r2SCAN+rVV10 predicts that TaSn2PtSe8 [P3m1] has an energy of formation of -0.5 eV/atom.
DFT-r2SCAN predicts that AgS3SeY5 [Cm] has an energy of formation of -1.8 eV/atom.